Calculations on O substituting for F in K2NaCuF6 (space group Fm-3m) (16.7% O) with TM yield a net spin moment of the cell of 3 μB and a largest spin moment on one atom of 1.112 μB.
Calculations on the (100) surface of Au8Ga3Sn2 (space group C2/m) (13.4 Å film) with r²SCAN yield a mean distance to the nearest neighbour of 2.593 Å, a distance between the film's outermost nuclei of 11.73 Å and a shortest distance between two atoms of 2.532 Å.
With GGA-PBEsol, we obtain for RhHf3S6(11-20) (space group No. 148) (9.1 Å film) a density of states within about 0.2 eV of the Fermi level of 0.333 states/eV per atom.
Calculations on GaNiIrMg (space group No. 216) with r²SCAN yield a lattice constant a of 5.989 Å.
With r²SCAN, we obtain for the (10-10) surface of IrZnGa (space group P-62m) (20.5 Å film) a mean distance to the nearest neighbour of 2.564 Å, a distance between the film's outermost nuclei of 18.49 Å and a shortest distance between two atoms of 2.475 Å.
Calculations on the Al_Si defect in PtMgSi (space group No. 62) (1 in 16) with GGA-PBEsol yield a density of states within about 0.4 eV of the Fermi level of 0.293 states/eV per atom.
Calculations on SnSrBaO4 (space group No. 63) with PBEsol+D3 (remark: doubtful) yield a hole mass (harmonic mean over directions) of 1.360 m_e.
With SevenNet-0 (machine-learned potential), we obtain for the neutral Cu_i defect in Cu2AgSbS4 (space group No. 121) (32-atom cell, from the pure elements) a formation energy of 0.44 eV.
With HSE, we obtain for CuPdAsO(100) (space group No. 129) (3.9 Å film) (remark: doubtful) a work function of 5.10 eV.
Calculations on the neutral Sn_i defect in SnCaN2 (space group No. 122) (32-atom cell, from the pure elements) with r²SCAN yield a formation energy of 5.62 eV.
Calculations on 1T-NbS2 (space group P-3m1) with optPBE-vdW yield a density of states within about 0.4 eV of the Fermi level of 0.538 states/eV per atom.
With GGA-PBEsol, we obtain for a neutral O vacancy (site 3 of 3) in Li5NbO5 (space group C2/c) (44-atom cell, from the pure elements) a formation energy of 6.12 eV.
Calculations on F substituting for B in HfCo2B2 (space group I4/mmm) (1 in 10) with HISS yield a density of states within about 0.4 eV of the Fermi level of 0.234 states/eV per atom.
Calculations on Sn2HfSiO8 (space group No. 71) with SCAN yield a calculated widest gap near the Fermi level of 2.809 eV and a calculated gap between filled and empty levels of 2.809 eV.
With HSE, we obtain for the neutral P_In defect (site 1 of 7) in In7N2PAs4 (space group No. 44) (28-atom cell, from the pure elements) (remark: doubtful: it includes the strain energy of another functional's geometry) a formation energy of 0.53 eV.
With r²SCAN, we obtain for a neutral Pt interstitial in La2Ir3PtSn4 (space group P-4m2) (30-atom cell) a largest shift of a host atom of 0.465 Å.
Calculations on a 2D slab of MnS6F2 (space group No. 12) (1 layer) with HSE12s (remark: not the ground state) yield a net magnetic moment of 0.56 μB/atom.
With r²SCAN, we obtain for C substituting for Si in Ni2SiO4 (space group Fd-3m) (1 in 4) a net spin moment of the cell of 16 μB and a largest spin moment on one atom of 1.671 μB.
With WC, we obtain for CuNiCa2(11-20) (space group No. 160) (6.1 Å film) a work function of 2.68 eV.
Calculations on Nb3Te2 (space group I4/mmm) with HSE06+D3(BJ) yield a density of states within about 0.4 eV of the Fermi level of 0.395 states/eV per atom.
Calculations on NbTl2RbSe4 (space group No. 121) with RS-DDH yield a calculated band gap of 2.89 eV.
With GGA-PBEsol, we obtain for a neutral In-on-Y antisite (8-fold site) in Y3ScIn4 (space group P4/mmm) (32-atom cell, from the pure elements) a formation energy of 1.14 eV.
With LDA, we obtain for the neutral Ni_In defect (site 1 of 2) in In2NiTe4 (space group No. 82) (35-atom cell, from the pure elements) (remark: doubtful: it includes the strain energy of another functional's geometry) a formation energy of 1.42 eV.
With r²SCAN, we obtain for Ti2Co2Cu (space group P4/mbm) a density of states within about 0.4 eV of the Fermi level of 0.700 states/eV per atom, a shear modulus (Hill average) of 69.46 GPa, a Young's modulus (Hill average) of 183.8 GPa, an elastic constant C11 of 248.6 GPa, an elastic constant C12 of 148.0 GPa and an elastic constant C13 of 118.0 GPa.